wurtzite AlN, Be_Al-Zn_Al, ground-state structure at each charge state q by HSE06 (remark: the pair may not be bound; not checked against measurements) → thermodynamic transition level ε(-1/-2) relative to the valence band maximum at a hydrostatic volumetric strain of -1.5% 1.757 eV, thermodynamic transition level ε(-1/-2) relative to the valence band maximum at a hydrostatic volumetric strain of +1.5% 1.730 eV, thermodynamic transition level ε(-1/-2) relative to the valence band maximum under -2% biaxial strain in the (001) plane 1.866 eV, thermodynamic transition level ε(-1/-2) relative to the valence band maximum under +2% biaxial strain in the (001) plane 1.578 eV, CTL (-1/-2) from the valence band edge at -1% strain, [100] uniaxial loading, most favourable orientation 1.774 eV, CTL (-1/-2) from the valence band edge at +1% strain, [100] uniaxial loading, most favourable orientation 1.713 eV
4H-SiC, Ti_Si-V_C, ground-state structure at each charge state q by HSE06 (remark: the spin is unsure; not checked against measurements) → thermodynamic transition level ε(+1/0) relative to the valence band maximum at a hydrostatic volumetric strain of -1.5% 1.311 eV, thermodynamic transition level ε(+1/0) relative to the valence band maximum at a hydrostatic volumetric strain of +1.5% 1.335 eV, thermodynamic transition level ε(+1/0) relative to the valence band maximum under -2% biaxial strain in the (001) plane 1.051 eV, thermodynamic transition level ε(+1/0) relative to the valence band maximum under +2% biaxial strain in the (001) plane 1.430 eV, CTL (+1/0) from the valence band edge at -1% strain, [100] uniaxial loading, most favourable orientation 1.197 eV, CTL (+1/0) from the valence band edge at +1% strain, [100] uniaxial loading, most favourable orientation 1.315 eV
beta-Ga2O3 in C2/m, Ge on Ga's site next to N on O's site, in its lowest form at each charge by HSE06 (remark: the pair may not be bound; the supercell may bias an open shell's anisotropy; its two charges lie on unlike sites or axes; not checked against measurements) → thermodynamic transition level ε(+2/+1) relative to the valence band maximum at a hydrostatic volumetric strain of -1.5% 1.065 eV, thermodynamic transition level ε(+2/+1) relative to the valence band maximum at a hydrostatic volumetric strain of +1.5% 1.088 eV, thermodynamic transition level ε(+2/+1) relative to the valence band maximum under -2% biaxial strain in the (001) plane 0.862 eV, thermodynamic transition level ε(+2/+1) relative to the valence band maximum under +2% biaxial strain in the (001) plane 1.164 eV, CTL (+2/+1) referenced to the valence band edge at -1% strain, uniaxial loading along [100] 1.006 eV, CTL (+2/+1) referenced to the valence band edge at +1% strain, uniaxial loading along [100] 1.144 eV
monoclinic HfO2, La_Hf-V_O, ground-state structure at each charge state q by HSE06 (remark: the supercell may bias an open shell's anisotropy; not checked against measurements) → thermodynamic transition level ε(+1/0) relative to the valence band maximum at a hydrostatic volumetric strain of -1.5% 3.954 eV, thermodynamic transition level ε(+1/0) relative to the valence band maximum at a hydrostatic volumetric strain of +1.5% 3.968 eV, thermodynamic transition level ε(+1/0) relative to the valence band maximum under -2% biaxial strain in the (001) plane 4.038 eV, thermodynamic transition level ε(+1/0) relative to the valence band maximum under +2% biaxial strain in the (001) plane 3.935 eV, CTL (+1/0) referenced to the valence band edge at -1% strain, uniaxial loading along [100] 3.992 eV, CTL (+1/0) referenced to the valence band edge at +1% strain, uniaxial loading along [100] 3.916 eV